Crystal  Symmetry  Case  Method  Remark  Result
AgSe2O5  P-1, #2  neutral vacant oxygen site (site 5 of 5), 32-atom host supercell  HSE06+D3(BJ)  -  total spin moment per cell 0.000 Bohr magnetons; max. atomic spin moment ms 0.460 Bohr magnetons
In2Ga5As6Sb  Imm2, #44  neutral vacant arsenic site (site 2 of 6), 28-atom host supercell  GGA-PBEsol  doubtful  total spin moment per cell 0.129 Bohr magnetons; max. atomic spin moment ms 0.022 Bohr magnetons
CsBC4N4  C2/c, #15  germanium replacing boron, site fraction 1/4  LDA  -  total spin moment per cell 1 Bohr magnetons; max. atomic spin moment ms 0.348 Bohr magnetons
BaTa2O6  P4/mmm  neutral Ta vacancy, 36-atom cell  rSCAN  -  total spin moment per cell 4.926 Bohr magnetons; max. atomic spin moment ms 1.338 Bohr magnetons
Hf2Zr2VS10  C2/m, #12  gallium replacing zirconium, site fraction 1/4  r2SCAN+rVV10  -  total spin moment per cell 1 Bohr magnetons; max. atomic spin moment ms 0.962 Bohr magnetons
AgNiSO4F  P-1, #2  neutral vacant fluorine site, 32-atom host supercell  AM05  doubtful  total spin moment per cell 0.403 Bohr magnetons; max. atomic spin moment ms 1.583 Bohr magnetons
Li4OsH6  R-3c, #167  iridium replacing osmium, site fraction 1/4  r2SCAN+SOC  doubtful  total spin moment per cell 0.382 Bohr magnetons; max. atomic spin moment ms 0.087 Bohr magnetons; largest magnitude of the atomic orbital moment μL 0.001 Bohr magnetons
Ag3TaSe2Te2  Cmm2  Br substituting for Te, 1 in 8  r2SCAN+D3(BJ)-ATM  -  total spin moment per cell 1 Bohr magnetons; max. atomic spin moment ms 0.483 Bohr magnetons
In3Ga3P2As4  P3m1, #156  neutral vacant indium site (next to 1 As and 3 P), 48-atom host supercell  GGA-PBEsol  doubtful: the moment doesn't fit the electron count, so bands are partly filled on this k-mesh  total spin moment per cell 0.556 Bohr magnetons; max. atomic spin moment ms 0.118 Bohr magnetons
NiCuC4N4  -  neutral C vacancy in a sheet, 20-atom cell  r²SCAN  -  total spin moment per cell 4 Bohr magnetons; max. atomic spin moment ms 1.128 Bohr magnetons
MgSeO4  I-4, #82  niobium replacing selenium, site fraction 1/8  r2SCAN+rVV10  -  total spin moment per cell 1 Bohr magnetons; max. atomic spin moment ms 0.238 Bohr magnetons
Ba3Sr4O7  Immm, #71  phosphorus replacing oxygen (site 4 of 4), site fraction 1/14  AM05  -  total spin moment per cell 0.999 Bohr magnetons; max. atomic spin moment ms 0.677 Bohr magnetons
K3TaSeTe3  R3m, #160  bismuth replacing tellurium, site fraction 1/12  GGA-PBEsol  doubtful: the moment doesn't fit the electron count, so bands are partly filled on this k-mesh  total spin moment per cell 0.834 Bohr magnetons; max. atomic spin moment ms 0.214 Bohr magnetons
NaAg2InCl6  R3, #146  cadmium replacing indium, Cd doping level: 25%  LDA  doubtful  total spin moment per cell 0.001 Bohr magnetons; max. atomic spin moment ms 0.000 Bohr magnetons
β-FeSi2  -  sulfur replacing silicon (site 2 of 2), site fraction 1/16  GGA-PBEsol  doubtful: the moment doesn't fit the electron count, so bands are partly filled on this k-mesh  total spin moment per cell 1.409 Bohr magnetons; max. atomic spin moment ms 0.358 Bohr magnetons
Sc2In3Ga3N8  Cm  neutral Ga vacancy (site 1 of 3), 32-atom cell  SCAN+rVV10  doubtful: the cell, or its vacuum, may be too small for this result  total spin moment per cell 0.999 Bohr magnetons; max. atomic spin moment ms 0.338 Bohr magnetons
wolframite NiWO4  -  antimony replacing nickel, site fraction 1/4  r2SCAN+rVV10  not the ground state  total spin moment per cell 5 Bohr magnetons; max. atomic spin moment ms 1.608 Bohr magnetons
Ca2SnO4  Pbam, #55  molybdenum replacing calcium, site fraction 1/8  r2SCAN+SOC  doubtful: the moment doesn't fit the electron count, so bands are partly filled on this k-mesh  total spin moment per cell 2.748 Bohr magnetons; max. atomic spin moment ms 2.334 Bohr magnetons; largest magnitude of the atomic orbital moment μL 0.052 Bohr magnetons
KAuCl4  P2_1/c, #14  cobalt replacing gold (site 1 of 2), site fraction 1/4  BLYP  -  total spin moment per cell 2 Bohr magnetons; max. atomic spin moment ms 1.596 Bohr magnetons
chalcopyrite AgGaSe2  -  molybdenum replacing gallium, site fraction 1/10  GGA-PBEsol  doubtful: the moment doesn't fit the electron count, so bands are partly filled on this k-mesh  total spin moment per cell 1.25 Bohr magnetons; max. atomic spin moment ms 0.754 Bohr magnetons
RbLiCrO4  P31c, #159  fluorine replacing oxygen (5-fold site), F doping level: 12.5%  GGA-PBEsol  -  total spin moment per cell 1 Bohr magnetons; max. atomic spin moment ms 0.725 Bohr magnetons
K2H2AlOF5  Cmcm  Sn substituting for Al, 1 in 4  MS-PBEl  -  total spin moment per cell 1 Bohr magnetons; max. atomic spin moment ms 0.455 Bohr magnetons
KNaCu2Te2  P-3m1  Sb substituting for Te, 1 in 8  r²SCAN  doubtful  total spin moment per cell 0.374 Bohr magnetons; max. atomic spin moment ms 0.031 Bohr magnetons
Li2PbSnS2Se2  C2, #5  arsenic replacing sulfur, site fraction 1/8  MS2  -  total spin moment per cell 1 Bohr magnetons; max. atomic spin moment ms 0.286 Bohr magnetons
BaIn2Te4  Cccm, #66  phosphorus replacing tellurium (site 1 of 2), site fraction 1/16  r²SCAN  -  total spin moment per cell 1 Bohr magnetons; max. atomic spin moment ms 0.514 Bohr magnetons
Sr3NiIrO6  R-3c  neutral Ir interstitial, 44-atom cell  r2SCAN+rVV10  -  total spin moment per cell 11 Bohr magnetons; max. atomic spin moment ms 1.646 Bohr magnetons
NaAgIn2Te4  I-4, #82  neutral antisite silver on the indium sublattice (site 2 of 2), 32-atom host supercell  GGA-PBEsol  doubtful: the moment doesn't fit the electron count, so bands are partly filled on this k-mesh  total spin moment per cell 0.520 Bohr magnetons; max. atomic spin moment ms 0.040 Bohr magnetons
KLiSO4  P31c, #159  zinc replacing lithium, site fraction 1/6  OFR2  -  total spin moment per cell 1 Bohr magnetons; max. atomic spin moment ms 0.293 Bohr magnetons
Ba2In2O5  C2/m, #12  potassium replacing barium, K doping level: 25%  r²SCAN  -  total spin moment per cell 1 Bohr magnetons; max. atomic spin moment ms 0.548 Bohr magnetons
CuCrO2  C2/m, #12  neutral hydrogen at an interstitial site, 32-atom host supercell  optB88-vdW  -  total spin moment per cell 0.998 Bohr magnetons; max. atomic spin moment ms 2.668 Bohr magnetons
ZnO  -  platinum replacing zinc, site fraction 1/18  r2SCAN+rVV10  -  total spin moment per cell 2 Bohr magnetons; max. atomic spin moment ms 1.042 Bohr magnetons
Hf3SnO8  C2/m, #12  neutral vacant hafnium site (site 1 of 2), 36-atom host supercell  GGA-PBEsol  -  total spin moment per cell 3.925 Bohr magnetons; max. atomic spin moment ms 0.425 Bohr magnetons